Calculated properties

Ag1 Au1 (space group Imma, #74), (001)-oriented surface, 10.1 Å slab by MS-B86bl (remark: doubtful: it includes the strain energy of another functional's geometry) => surface energy per unit area 0.95 J/m2
Al1 Ni1 (space group P3m1, #156), (11-20)-oriented surface, 6.8 Å slab by LDA (remark: doubtful: it includes the strain energy of another functional's geometry) => surface energy per unit area 1.66 J/m2
Sn2 Sr1 Zn1 (space group P21/m, #11), (010)-oriented surface, 6.8 Å slab by HISS (remark: doubtful: it includes the strain energy of another functional's geometry) => surface energy per unit area 0.67 J/m2
Sc4TiIr5 (space group P4/mmm), (110) surface, 4.4 Å film by LDA (remark: doubtful: it includes the strain energy of another functional's geometry) => surface energy per unit area 2.28 J/m2
Al3 Co1 Ni3 Pt1 (space group P4mm, #99), (110)-oriented surface, 10.0 Å slab by r²SCAN => surface energy per unit area 1.98 J/m2
α-Po, (311)-oriented surface, 5.0 Å slab by GGA-PBEsol => surface energy per unit area 0.39 J/m2
Ru4IrNiAl4 (space group P4mm), (110) surface, 6.2 Å film by SevenNet-0 (machine-learned potential) => surface energy per unit area 2.27 J/m2
Ca1 Pt2 (space group P63/mmc, #194), (10-10)-oriented surface, 13.9 Å slab by r²SCAN => surface energy per unit area 1.35 J/m2
ZrTi2SiO8 (space group Cmmm), (100) surface, 9.5 Å film by N12 (remark: doubtful: it includes the strain energy of another functional's geometry) => surface energy per unit area 0.91 J/m2
Br5 Cl1 Cs2 Ir1 (space group I4mm, #107), (100)-oriented surface, 3.7 Å slab by r²SCAN => surface energy per unit area 0.14 J/m2
CsMnBiCl6 (space group P312), (11-20) surface, 6.8 Å film by AM05 (remark: doubtful: it includes the strain energy of another functional's geometry) => surface energy per unit area 0.09 J/m2
Au1 Ni1 Pd1 Ti1 (space group I-4m2, #119), (100)-oriented surface, 5.8 Å slab by HSE (remark: doubtful: it includes the strain energy of another functional's geometry) => surface energy per unit area 2.05 J/m2
Ca5 Mg4 Sr1 (space group P4/mmm, #123), (110)-oriented surface, 11.1 Å slab by vdW-DF3-opt1 (remark: doubtful: it includes the strain energy of another functional's geometry) => surface energy per unit area 0.60 J/m2
Ga1 Nb1 O6 Sr2 (space group I4/m, #87), (100)-oriented surface, 5.5 Å slab by r²SCAN => surface energy per unit area 1.09 J/m2
Ga1 In2 Se1 Te2 (space group I4mm, #107), (100)-oriented surface, 8.4 Å slab by r²SCAN+D4 => surface energy per unit area 0.27 J/m2
Bi2 Ni1 (space group Pa-3, #205), (110)-oriented surface, 4.6 Å slab by r²SCAN+rVV10 (remark: doubtful: it includes the strain energy of another functional's geometry) => surface energy per unit area 0.53 J/m2
Fe5Ir (space group Cmmm), (010) surface, 8.6 Å film by SevenNet-l3i5 (machine-learned potential) => surface energy per unit area 3.53 J/m2
HfGeN2O (space group Cc), (010) surface, 9.3 Å film by GGA-PBEsol (remark: doubtful: the cells may differ in a second way, such as a distortion that only some of them made, so their differences needn't come from the stated change) => surface energy per unit area 1.44 J/m2
Ba3Al2Ge2 (space group Immm), (100) surface, 6.5 Å film by GGA-PBEsol => surface energy per unit area 0.80 J/m2
Al1 B1 N1 P1 (space group P3m1, #156), (11-20)-oriented surface, 9.5 Å slab by r²SCAN => surface energy per unit area 1.40 J/m2
La3Pd2Au3 (space group Cmcm), (110) surface, 7.7 Å film by r²SCAN-L (remark: doubtful: it includes the strain energy of another functional's geometry) => surface energy per unit area 1.06 J/m2
Co1 Ga3 Ti2 (space group P63/mmc, #194), (10-10)-oriented surface, 8.7 Å slab by HISS (remark: doubtful: it includes the strain energy of another functional's geometry) => surface energy per unit area 1.56 J/m2
Hf5 Zn1 (space group Cmmm, #65), (010)-oriented surface, 12.9 Å slab by r²SCAN+SOC (remark: doubtful: it includes the strain energy of another functional's geometry) => surface energy per unit area 2.14 J/m2
Ir2 Ni1 O6 (space group P42/mnm, #136), (001)-oriented surface, 13.9 Å slab by optB88-vdW (remark: doubtful: it includes the strain energy of another functional's geometry) => surface energy per unit area 3.01 J/m2
Cu5 Pd7 (space group C2/m, #12), (100)-oriented surface, 7.2 Å slab by MEAM (force field) (remark: doubtful: the cells may differ in a second way, such as a distortion that only some of them made, so their differences needn't come from the stated change) => surface energy per unit area 1.26 J/m2
Nb2Pd (space group Fmmm), (100) surface, 3.6 Å film by HSE (remark: doubtful: it includes the strain energy of another functional's geometry) => surface energy per unit area 2.41 J/m2
Ba6PtS5 (space group C2/m), (010) surface, 20.1 Å film by rev-vdW-DF2 (remark: doubtful: it includes the strain energy of another functional's geometry) => surface energy per unit area 0.84 J/m2
O5 Pb1 Ti2 (space group Pmmn, #59), (100)-oriented surface, 3.7 Å slab by SevenNet-l3i5 (machine-learned potential) => surface energy per unit area 0.45 J/m2
Pb5 S1 Se3 Te1 (space group Cm, #8), (010)-oriented surface, 8.7 Å slab by mBEEF (remark: doubtful: it includes the strain energy of another functional's geometry) => surface energy per unit area 0.20 J/m2
CmCl3 (space group P63/m, #176), (10-10)-oriented surface, 12.7 Å slab by GGA-PBEsol => surface energy per unit area 0.13 J/m2
Au1 W1 (space group Pm-3m, #221), (110)-oriented surface, 18.1 Å slab by EAM (force field) => surface energy per unit area 1.14 J/m2
Br1 Cl1 Pb1 (space group Pnma, #62), (110)-oriented surface, 5.9 Å slab by GGA-PBEsol => surface energy per unit area 0.16 J/m2